DFT results

aminated (001) facet of monoclinic HfO2 with bridge sites occupied by NH2 at 3.8 groups/nm² and OH at 3.8 groups/nm², reaction N-H* + Ru(EtCp)2 → N-Ru(EtCp)* + EtCpH (Ru(EtCp)2 = bis(ethylcyclopentadienyl)ruthenium), slab cell with a surface area of 1.06 nm² by HSE06-D3(BJ)//r²SCAN+rVV10 (remark: not checked against measurements; the slab has a lower form) => reaction energy from the separated reactants to the adsorbed products 0.76 eV, ΔE, separated reactants → separated products 1.61 eV, by-product desorption energy 0.85 eV
clean TiN(100), reaction [C8H17O3P]H* + MoCl5 → [C8H17O3P]MoCl4* + HCl at a full inhibitor layer of octylphosphonic acid (bound by OctPO3H2 → PC8H18O3* + ½ H2; 5.0 per nm²), slab cell with a surface area of 1.78 nm² by optB88-vdW//r²SCAN+rVV10 (remark: not checked against measurements) => reaction energy from the separated reactants to the adsorbed products -0.87 eV, ΔE, separated reactants → separated products -0.12 eV
amorphous SiO2 surface with an OH density of 4.1 nm⁻², reaction O-[C3H9Si]* + Ni(dmap)2 → O-Ni(dmap)* + [C3H9Si]dmap (Ni(dmap)2 = bis(1-dimethylamino-2-propoxo)nickel) at a full inhibitor layer of (dimethylamino)trimethylsilane (bound by SiMe3(NMe2) + H* → SiC3H9* + C2H7N; 2.8 per nm²), slab cell with a surface area of 1.45 nm² by r²SCAN+rVV10 (remark: not checked against measurements; one patch of a glass that a learned potential made; the slab has a lower form) => reaction energy from the separated reactants to the adsorbed products 1.36 eV, ΔE, separated reactants → separated products 0.69 eV